Calculations on the (100) surface of HgZnTe2 (P-4m2) (ending in HgTe over ZnTe, from the bulk band edges) with r2SCAN+rVV10 yield an ionization energy of 5.2 eV.
With r2SCAN, we obtain for the (210) surface of FeB-type TiSi (Pnma) (ending in Si over Ti) a work function of 4.4 eV.
Calculations on a dilute Fe solute in zinc-blende HgSe (F-43m) with r2SCAN+rVV10 (remark: it replaces Hg; with a chemical potential of -0.46 eV for the replaced atom) yield a heat of solution from its element of -0.38 eV.
With HSE06, we obtain for magnesium incorporated on the gallium sublattice neighboring indium incorporated on the gallium sublattice (Mg_Ga–In_Ga) in β-gallium sesquioxide (C2/m, no. 12) a binding energy (positive if they attract) (In_Ga(0) + Mg_Ga(+1) → In_Ga–Mg_Ga(+1)) of 0.11 eV, a binding energy (positive if they attract) (In_Ga(0) + Mg_Ga(0) → In_Ga–Mg_Ga(0)) of 0.01 eV and a binding energy (positive if they attract) (In_Ga(0) + Mg_Ga(-1) → In_Ga–Mg_Ga(-1)) of 0.00 eV.
With r2SCAN+rVV10, we obtain for dicopper telluride (C2/m, no. 12) a layer spacing in the crystal of 7.42 Å and a shortest contact between layers of 3.89 Å.
With r2SCAN+rVV10, we obtain for the (100) face of caesium selenocyanate (Pnma, no. 62) (top layer Se, then CsC) a tensile surface stress averaged over directions of 0.1 N/m.
Calculations on the (11-20) surface of γ2-Mn5Al8 (R3m) (ending in 2 Al over Mn2Al2) with r2SCAN yield a surface energy of 1.4 J/m².
With r2SCAN+U, we obtain for the (10-1) surface of SrFe3O(PO4)3 (P21/m) (ending in SrO over P) an outer atoms move out from slab middle (O) of 0.12 Å and an outer atoms move out from slab middle (Sr) of -0.24 Å.
Calculations on the (111) face of C15 LaRu2 (Fd-3m, no. 227) (top layer a half-occupied layer of Ru, then La) with r2SCAN yield a surface energy of 1.2 J/m².
Calculations on cobalt incorporated on the copper sublattice (Co_Cu) in ordered CuGa0.5Al0.5Te2 (I-4, no. 82) (site 2c at 0 0.5 0.25, in the growth that favours it most) with r2SCAN+rVV10 with HSE06 band edges yield a formation energy with Fermi level at valence band top (charge +1) of 0.12 eV, a formation energy with Fermi level at valence band top (charge 0) of 0.61 eV, a formation energy with Fermi level at valence band top (charge -1) of 2.35 eV and a formation energy with Fermi level at valence band top (charge -2) of 4.42 eV.
With r2SCAN, we obtain for Sr on Hf's site next to Y on Hf's site in HfZrO4 (Pc) (an ordered alloy) (remark: the host may rearrange around Sr_Hf(+1)) a binding energy (positive if they attract) (Sr_Hf(+1) + Y_Hf(-1) → Sr_Hf–Y_Hf(0)) of 0.34 eV.
Calculations on the (010) face of ordered Sn0.5Ge0.5Se (Pmc2_1, no. 26) (top layer Sn, then 2 Se) with r2SCAN+rVV10 yield an outer atoms move out from slab middle (Sn) of -0.41 Å.